Simulation summary

crystal & space group & case & method & remark & result \\
\hline
V$_{2}$ZrPd$_{4}$Ge$_{2}$Si$_{2}$ & Immm & - & PET-OMat-S (machine-learned potential) & - & softest optical mode frequency at q = 0 (negative if unstable) 81.14 cm^-1 \\
InGa$_{2}$BSb$_{4}$ & P$\bar{4}$m2 & - & MACE-MPA-0 (machine-learned potential) & - & softest optical mode frequency at q = 0 (negative if unstable) 39.45 cm^-1 \\
Y$_{2}$CrNiGe$_{4}$ & Amm2 & - & PBEsol & not the ground state & softest optical mode frequency at q = 0 (negative if unstable) 50.86 cm^-1 \\
Sc4TiCd5 & P4/mmm & - & MACE-MPA-0 (machine-learned potential) & - & softest optical mode frequency at q = 0 (negative if unstable) 53.93 cm^-1 \\
MgZn3Se4 & P-4m2 & - & PET-OMat-S (machine-learned potential) & - & softest optical mode frequency at q = 0 (negative if unstable) 54.27 cm^-1 \\
C6H8N2O2 & P21/c & at 1.5 GPa & rVV10 & - & softest optical mode frequency at q = 0 (negative if unstable) 53.69 cm^-1 \\
C$_{10}$H$_{8}$ & P2$_{1}$/c & - & rVV10 & - & softest optical mode frequency at q = 0 (negative if unstable) 58.97 cm^-1 \\
Cs$_{2}$U$_{2}$O$_{7}$ & C2/m & (001) biaxial strain, ε = +2.25% & PBEsol & - & softest optical mode frequency at q = 0 (negative if unstable) 38.14 cm^-1; relative permittivity ε$_{r}$ (electronic contribution, averaged over directions) 4.051; orientationally averaged refractive index in the long-wavelength limit 2.013 \\
Mn2Cu2N & P4/mmm & - & MACE-MPA-0 (machine-learned potential) & - & softest optical mode frequency at q = 0 (negative if unstable) 72.84 cm^-1 \\
Cd$_{6}$Cu & R$\bar{3}$ & - & PBEsol & doubtful: it relaxed to a cell whose proportions differ from the given one's by over 8% & softest optical mode frequency at q = 0 (negative if unstable) 34.15 cm^-1 \\
ordered In$_{0.5}$Ga$_{0.5}$P & P3m1 & - & optB88-vdW & - & softest optical mode frequency at q = 0 (negative if unstable) 59.04 cm^-1 \\
K$_{2}$CdPb & Cmcm & - & optB88-vdW & - & softest optical mode frequency at q = 0 (negative if unstable) 40.65 cm^-1 \\
NiAg$_{3}$Al$_{3}$ & R3m & - & PET-OMat-S (machine-learned potential) & - & softest optical mode frequency at q = 0 (negative if unstable) 36.89 cm^-1 \\
Nb$_{5}$Sn$_{3}$C & P6$_{3}$/mcm & - & SevenNet-0 (machine-learned potential) & - & softest optical mode frequency at q = 0 (negative if unstable) 54.96 cm^-1 \\
Co$_{2}$Ag & I4/mcm & - & EAM (force field) & - & softest optical mode frequency at q = 0 (negative if unstable) -98.96 cm^-1 \\
SnGeSi$_{4}$ & P$\bar{3}$m1 & - & SevenNet-l3i5 (machine-learned potential) & - & softest optical mode frequency at q = 0 (negative if unstable) 37.22 cm^-1 \\